Simulation summary

## wurtzite AlN (space group P63mc), interstitial C, charge +4
DFT-r2SCAN results
remark: such values missed their lab check, which had only other elements
mean initial-state Al 2p binding energy shift of 3 atoms at 2.2 Å from the defect centre, relative to the pristine crystal: 2.66 eV
mean initial-state Al 2p binding energy shift of 3 atoms at 2.7 Å from the defect centre, relative to the pristine crystal: 2.11 eV
mean initial-state Al 2p binding energy shift of 2 atoms at 3.9 Å from the defect centre, relative to the pristine crystal: 2.46 eV

## sapphire (Al2O3), magnesium incorporated on the aluminum sublattice adjacent to carbon incorporated on the aluminum sublattice, q = 0
DFT-r2SCAN results
remark: such values missed their lab check, which had only other elements
Al 2p binding energy shift relative to defect-free bulk in the initial-state approximation (single atom 3.4 Å from the defect centre): -0.15 eV
Al 2p binding energy shift relative to defect-free bulk in the initial-state approximation (single atom 4.0 Å from the defect centre): -0.76 eV
Al 2p binding energy shift relative to defect-free bulk in the initial-state approximation (single atom 4.2 Å from the defect centre): -0.19 eV